Formula	Symmetry	Theory	Energy of formation [eV per atom]
ZrBa<sub>2</sub>OSe<sub>3</sub>	Immm	r²SCAN+rVV10	-2.5
NpRbO<sub>3</sub>	Pm-3m	r²SCAN+U	-2.9
Pd<sub>15</sub>Y<sub>4</sub>Sb	P4/mmm	r²SCAN	-0.8
La2SnSb	Cmcm	r²SCAN+rVV10	-1.2
CeGaSbO6	P-31c	r²SCAN	-2.4
Zn<sub>2</sub>RhTi	Pmmn	r²SCAN	-0.5
Pr<sub>5</sub>CeN<sub>6</sub>	C2/m	r²SCAN	-1.6
Zr<sub>2</sub>YLa	P4mm	r²SCAN	0.1
AuBF<sub>5</sub>	P4/n	r²SCAN	-2.1
IrBaNaF<sub>6</sub>	P312	r²SCAN	-2.8
VTi<sub>3</sub>C<sub>2</sub>Sb<sub>2</sub>	P3m1	r²SCAN	-0.7
ZrNH<sub>3</sub>F<sub>4</sub>	P-1	r²SCAN+rVV10	-2.5
Ag<sub>16</sub>Ca<sub>6</sub>P	Im-3m	r²SCAN	-0.3
In<sub>3</sub>La<sub>9</sub>N<sub>2</sub>	P-3m1	r²SCAN	-0.8
Ag2PtI5	Cm	r²SCAN+rVV10	-0.2
ScMnLa<sub>2</sub>Se<sub>5</sub>	Cmc2<sub>1</sub>	r²SCAN	-1.9
Ti<sub>3</sub>Y<sub>2</sub>O<sub>9</sub>	Pnma	r²SCAN	-3.5
Cu<sub>2</sub>BiLa<sub>3</sub>O<sub>8</sub>	P4mm	r²SCAN	-2.4
MnRh4Zn3	Pmmm	r²SCAN	-0.4
AuHf<sub>3</sub>C	Cmcm	r²SCAN	-0.8
hungchaoite (MgB<sub>4</sub>O<sub>5</sub>(OH)<sub>4</sub>·7H<sub>2</sub>O)	-	r²SCAN+rVV10	-1.6
Ag<sub>2</sub>Pd<sub>6</sub>La<sub>3</sub>	Im-3m	r²SCAN	-0.7
MgCdIn2Cl6	P4mm	r²SCAN+rVV10	-1.5
ZrPa<sub>2</sub>Na<sub>3</sub>Te<sub>6</sub>	C2/m	r²SCAN+rVV10	-1.1